Computed values

HSE run on Na₃GaP₂ (Ibam, orthorhombic) finished: computed E_g^dir = 1.98 eV
r2SCAN+U run on lithium manganese orthosilicate (Li₂MnSiO₄) (P2₁, monoclinic) finished: theoretical density = 3.13 g/cm^3, formation energy with respect to competing phases = 23 meV per atom
r²SCAN run on Bi2ScO4Br (P4/mmm) finished: theoretical density = 7.65 g/cm^3, formation energy with respect to competing phases = 30 meV per atom, energy of cohesion = 4.73 eV per atom
r2SCAN+rVV10 run on CsAgPoTe (P4/nmm, tetragonal) finished: atomic volume = 37 Å3/atom
r²SCAN run on Co₃Ni₂Be₄B (P4/mmm, tetragonal) finished: theoretical density = 6.83 g/cm^3, energy of cohesion = 4.81 eV per atom, Fermi-level density of states = 0.309 per eV per atom
r2SCAN+rVV10 run on AgNi₂F₆ (P2₁/c, monoclinic) finished: atomic volume = 12 Å3/atom
r²SCAN run on Ta₄GeAs₃ (P6̄m2, hexagonal) finished: atomic volume = 17 Å3/atom
r²SCAN run on Sc₃Ti₅Nb₈ (Pm3̄m, cubic) finished: magnetic moment = 0.2 Bohr magnetons per atom
r²SCAN run on GdCd₃ (P6₃/mmc, hexagonal) finished: bulk modulus = 61 GPa
r²SCAN run on Fe₃NiAs₂ (I4̄2d, tetragonal) finished: theoretical density = 7.42 g/cm^3, formation energy with respect to competing phases = 63 meV per atom, energy of cohesion = 4.15 eV per atom, Fermi-level density of states = 0.27 per eV per atom
r²SCAN run on Ba(PF6)2 (P-421m) finished: r2SCAN high-frequency relative permittivity = 1.88
GGA-PBEsol run on Sc₂Ti₂As₃ (I2₁3, cubic) finished: magnetic moment = 0.0 Bohr magnetons per atom
r²SCAN run on SrPt₂As₂ (I4/mmm, tetragonal) finished: atomic volume = 21 Å3/atom
GGA-PBE run on TiP (P63/mmc) finished: modulus of rigidity (G) = 92 GPa, Young's modulus = 226 GPa
r²SCAN run on TaVMo2C4 (P-3m1) finished: theoretical density = 9.62 g/cm^3, formation energy with respect to competing phases = 107 meV per atom, energy of cohesion = 7.09 eV per atom, Fermi-level density of states = 0.42 per eV per atom
GGA-PBE run on BaAuTl3 (I4mm) finished: E_f = -0.3 eV per atom
r2SCAN+rVV10 run on Li₃VS₄ (I4̄2m, tetragonal) finished: magnetic moment = 0.0 Bohr magnetons per atom
r²SCAN run on Ni2Co3O8 (R-3m) finished: theoretical density = 5.50 g/cm^3, formation energy with respect to competing phases = 63 meV per atom, energy of cohesion = 4.67 eV per atom, Fermi-level density of states = 0.20 per eV per atom
r²SCAN run on EuLuAl₂O₆ (Pmc2₁, orthorhombic) finished: theoretical density = 7.78 g/cm^3, formation energy with respect to competing phases = 17 meV per atom, energy of cohesion = 6.51 eV per atom
HSE run on LuOF (R-3m) finished: computed E_g^dir = 7.01 eV
r2SCAN+rVV10 run on Gd₂PI₂ (P3̄m1, trigonal) finished: largest atomic magnetic moment = 7.04 μB, magnetic polarization J = 0.00 T, abs(P(E_F)) = 0.0 %, energy by which FM order is favored over the best competing order = -4 meV per magnetic atom
r²SCAN run on KAg(CN)₂ (P3̄1m, trigonal) finished: E_f = 0.0 eV per atom [observed: KAg(CN)2 (P-31c): formation enthalpy = -16.3 kJ/mol (298.15 K)]
GGA-PBE run on LiTa₃B₆ (Amm2, orthorhombic) finished: magnetic moment = 0.0 Bohr magnetons per atom
GGA-PBE run on Pb3IF5 (Cmcm) finished: computed band-gap energy = 2.9 eV